DFT results

HSE06 run on Na6ZrO5 (I4mm) finished: magnetic moment = 0.00 μB/atom
r²SCAN run on HgCuLi4O4 (Pmm2) finished: density ρ = 5.24 g/cm3, E_hull (compound itself excluded from the hull) = 121 meV atom⁻¹, cohesive energy of the solid = 3.60 eV/atom
r²SCAN run on BaHg2P2 (I41/amd) finished: computed smallest valence-to-conduction band separation at the same k-point = 0.93 eV
r2SCAN+U run on CoKO2 (R-3c) finished: E_form = -1.25 eV/atom